r²SCAN with HSE06's shift gives a-Sb-Te-Ge (38 at.% Te and 11 at.% Ge, balance Sb) (remark: a learned potential made the glass; this method failed a lab check: Tauc gap, between like materials) a calculated band gap energy by the Tauc method of 0.253 eV.